According to r2SCAN+rVV10, CaLaTe2 (P63/mmc) has a plasma energy of 0.67 eV, a √⟨v_F²⟩ of 2.25 ×10⁵ m/s, a product of resistivity and mean free path of 257 ×10⁻¹⁶ Ω m², an ω<sub>p</sub>,min of 0.66 eV, a Drude plasma energy (maximum over directions) of 0.68 eV and a resistivity scaling figure of merit ρλ for the best axis of 232 ×10⁻¹⁶ Ω m².

At the DFT (r2SCAN) level, hexagonal Rh<sub>9</sub>La<sub>2</sub>B<sub>6</sub> (P6/mmm) shows a plasma energy of 3.19 eV, a √⟨v_F²⟩ of 5.27 ×10⁵ m/s, a product of resistivity and mean free path of 28.1 ×10⁻¹⁶ Ω m², an ω<sub>p</sub>,min of 3.02 eV, a Drude plasma energy (maximum over directions) of 3.51 eV and a resistivity scaling figure of merit ρλ for the best axis of 26.6 ×10⁻¹⁶ Ω m².

According to DFT (r2SCAN), monoclinic AuAg<sub>3</sub>Ba<sub>3</sub> (C2/m) has a plasma energy of 2.64 eV, a √⟨v_F²⟩ of 3.64 ×10⁵ m/s, a product of resistivity and mean free path of 28.1 ×10⁻¹⁶ Ω m², an ω<sub>p</sub>,min of 2.33 eV, a Drude plasma energy (maximum over directions) of 3.00 eV and a resistivity scaling figure of merit ρλ for the best axis of 23.9 ×10⁻¹⁶ Ω m².

According to DFT (r2SCAN), tetragonal InRh<sub>4</sub>NbMg<sub>2</sub> (P4/mmm) has a plasma energy of 3.47 eV, a √⟨v_F²⟩ of 5.46 ×10⁵ m/s, a product of resistivity and mean free path of 23.9 ×10⁻¹⁶ Ω m², an ω<sub>p</sub>,min of 3.17 eV, a Drude plasma energy (maximum over directions) of 4.00 eV and a resistivity scaling figure of merit ρλ for the best axis of 17.4 ×10⁻¹⁶ Ω m².

According to DFT (r2SCAN), Y5InSn2 (I4/mcm) has a plasma energy of 1.61 eV, a √⟨v_F²⟩ of 2.42 ×10⁵ m/s, a product of resistivity and mean free path of 51.7 ×10⁻¹⁶ Ω m², an ω<sub>p</sub>,min of 1.53 eV, a Drude plasma energy (maximum over directions) of 1.65 eV and a resistivity scaling figure of merit ρλ for the best axis of 49.3 ×10⁻¹⁶ Ω m².

At the DFT (r2SCAN) level, V2WRh9 (R-3m) shows a plasma energy of 4.33 eV, a √⟨v_F²⟩ of 4.16 ×10⁵ m/s, a product of resistivity and mean free path of 11.9 ×10⁻¹⁶ Ω m², an ω<sub>p</sub>,min of 3.64 eV, a Drude plasma energy (maximum over directions) of 4.63 eV and a resistivity scaling figure of merit ρλ for the best axis of 11.1 ×10⁻¹⁶ Ω m².

At the DFT (r2SCAN) level, tetragonal AlPt<sub>3</sub>Sr<sub>2</sub>Si<sub>4</sub> (P-4m2) shows a plasma energy of 4.91 eV, a √⟨v_F²⟩ of 7.13 ×10⁵ m/s, a product of resistivity and mean free path of 14.9 ×10⁻¹⁶ Ω m², an ω<sub>p</sub>,min of 3.40 eV, a Drude plasma energy (maximum over directions) of 5.52 eV and a resistivity scaling figure of merit ρλ for the best axis of 12.1 ×10⁻¹⁶ Ω m².

According to DFT (r2SCAN), tetragonal Ag<sub>6</sub>GeO<sub>8</sub>Se (I4<sub>1</sub>/amd) has a plasma energy of 0.35 eV, a √⟨v_F²⟩ of 1.54 ×10⁵ m/s, a product of resistivity and mean free path of 709 ×10⁻¹⁶ Ω m², an ω<sub>p</sub>,min of 0.34 eV, a Drude plasma energy (maximum over directions) of 0.35 eV and a resistivity scaling figure of merit ρλ for the best axis of 676 ×10⁻¹⁶ Ω m².

According to DFT (r2SCAN), monoclinic Co<sub>3</sub>Zr<sub>4</sub>Si (Pm) has a plasma energy of 2.05 eV, a √⟨v_F²⟩ of 2.16 ×10⁵ m/s, a product of resistivity and mean free path of 27.0 ×10⁻¹⁶ Ω m², an ω<sub>p</sub>,min of 1.88 eV, a Drude plasma energy (maximum over directions) of 2.26 eV and a resistivity scaling figure of merit ρλ for the best axis of 23.1 ×10⁻¹⁶ Ω m².

At the DFT (r2SCAN) level, tetragonal Cu<sub>3</sub>Sc<sub>5</sub> (P4/mmm) shows a plasma energy of 3.02 eV, a √⟨v_F²⟩ of 2.94 ×10⁵ m/s, a product of resistivity and mean free path of 17.0 ×10⁻¹⁶ Ω m², an ω<sub>p</sub>,min of 2.35 eV, a Drude plasma energy (maximum over directions) of 3.31 eV and a resistivity scaling figure of merit ρλ for the best axis of 15.0 ×10⁻¹⁶ Ω m².

According to r2SCAN+rVV10, In4SbS8 (Cm) has a plasma energy of 0.25 eV, a √⟨v_F²⟩ of 1.44 ×10⁵ m/s, an ω<sub>p</sub>,min of 0.15 eV, a Drude plasma energy (maximum over directions) of 0.31 eV, a resistivity scaling figure of merit ρλ for the best axis of 874 ×10⁻¹⁶ Ω m² and a degree of spin polarization of the current of -56 %.

According to DFT (r2SCAN), cubic InAgSc<sub>2</sub> (Fm-3m) has a plasma energy of 3.08 eV, a √⟨v_F²⟩ of 3.59 ×10⁵ m/s and a product of resistivity and mean free path of 19.3 ×10⁻¹⁶ Ω m².

According to DFT (r2SCAN), hexagonal Nb<sub>5</sub>N<sub>6</sub> (P6<sub>3</sub>/mcm) has a plasma energy of 2.74 eV, a √⟨v_F²⟩ of 2.72 ×10⁵ m/s, a product of resistivity and mean free path of 18.7 ×10⁻¹⁶ Ω m², an ω<sub>p</sub>,min of 2.64 eV, a Drude plasma energy (maximum over directions) of 2.95 eV and a resistivity scaling figure of merit ρλ for the best axis of 15.6 ×10⁻¹⁶ Ω m².

At the DFT (r2SCAN) level, orthorhombic Pd<sub>3</sub>Sr<sub>2</sub>AsP<sub>2</sub> (Immm) shows a plasma energy of 3.03 eV, a √⟨v_F²⟩ of 4.93 ×10⁵ m/s, a product of resistivity and mean free path of 28.2 ×10⁻¹⁶ Ω m², an ω<sub>p</sub>,min of 1.95 eV, a Drude plasma energy (maximum over directions) of 3.58 eV and a resistivity scaling figure of merit ρλ for the best axis of 21.0 ×10⁻¹⁶ Ω m².

According to DFT (r2SCAN), tetragonal Sn<sub>4</sub>Pt<sub>3</sub>RhBa<sub>2</sub> (P-4m2) has a plasma energy of 4.03 eV, a √⟨v_F²⟩ of 5.43 ×10⁵ m/s, a product of resistivity and mean free path of 17.1 ×10⁻¹⁶ Ω m², an ω<sub>p</sub>,min of 2.49 eV, a Drude plasma energy (maximum over directions) of 4.61 eV and a resistivity scaling figure of merit ρλ for the best axis of 12.9 ×10⁻¹⁶ Ω m².

According to DFT (r2SCAN), cubic ZnCuMg<sub>6</sub>Ba<sub>2</sub> (Fm-3m) has a plasma energy of 3.22 eV, a √⟨v_F²⟩ of 5.94 ×10⁵ m/s, a product of resistivity and mean free path of 29.3 ×10⁻¹⁶ Ω m² and a degree of spin polarization of the current of 10 %.